Calculated properties

At the r2SCAN meta-GGA level, Fe3Ti2As2 (space group R3m) shows a mh* (ab plane) of 0.71 mₑ and a c-axis hole mass mh,c of 1.4 mₑ.
According to r2SCAN+rVV10, C7H3NO4Zn (space group Pna2_1) has a C11 of 23.4 GPa, a C12 of 22.3 GPa, a C13 of 19.9 GPa, a C22 of 36.6 GPa, a C23 of 33.6 GPa and a C33 of 99.8 GPa.
At the r2SCAN+rVV10 shifted to the HSE06 gap level, Cs3La3CeS8 (space group R-3m) shows a calculated absorption onset relative to the band gap of 0.21 eV, an optical absorption edge at 10 μm⁻¹ (direct transitions only) of 2.93 eV, an absorption coefficient at 589 nm from direct transitions of 0.00 per μm and an ideal solar conversion efficiency of a 0.5 micron thick PV cell without phonon-assisted absorption of 7.4 %.
According to HSE06 hybrid DFT, Rb2CoO3 (space group Cmce) has a maximum absolute site-projected moment within Co spheres of 2.97 Bohr magnetons and a maximum absolute site-projected moment within O spheres of 0.49 Bohr magnetons.
At the HSE06 hybrid DFT level, HfHg3Te2F6 (space group P-3m1) shows a calculated energy gap of 3.31 eV.
At the r2SCAN+rVV10 level, CeLiNaCl6 (space group P-31c) shows an E above hull of 4 meV/atom, an E_coh of 3.89 eV/atom and a crystal density of 2.79 g/cm^3.
At the r2SCAN meta-GGA level, Ga3LaCa (space group Cmcm) shows an absolute value of the nuclear quadrupole coupling constant of lanthanum of 15.0 MHz and a maximum lanthanum nuclear quadrupole resonance (NQR) frequency of 3.21 MHz.
According to r2SCAN meta-GGA, In3Zr3Sc2 (space group Pmmm) has a Sc-3d N(EF) per eV per Sc atom of 0.93, a Zr-4d N(EF) per eV per Zr atom of 1.13, an In-5s N(EF) per eV per In atom of 0.017 and an In-5p N(EF) per eV per In atom of 0.30.
At the r2SCAN meta-GGA level, Zn3Cu (space group P6_3/mmc) shows a D(EF) of 0.20 per eV per atom.
At the r2SCAN meta-GGA level, In3Zr (space group Pm-3m) shows a Drude plasma frequency of 6.60 eV, a r.m.s. Fermi speed of 8.96 ×10⁵ m/s and a resistivity–mean free path product (ρλ) of 10.8 ×10⁻¹⁶ Ω m².
According to r2SCAN meta-GGA, InCo3Ge2 (space group P6/mmm) has a mean Bader basin volume V_Bader of Co of 12.1 Å³, a mean Bader basin volume V_Bader of In of 19.6 Å³ and a mean Bader basin volume V_Bader of Ge of 16.0 Å³.
At the r2SCAN+rVV10 shifted to the HSE06 gap level, RuHg2RbBr8 (space group P-1) shows a calculated absorption onset relative to the band gap of 0.18 eV, an optical absorption edge at 10 μm⁻¹ (direct transitions only) of 3.24 eV, an absorption coefficient at 589 nm from direct transitions of 1.3 per μm and an ideal solar conversion efficiency of a 0.5 micron thick PV cell without phonon-assisted absorption of 12.0 %.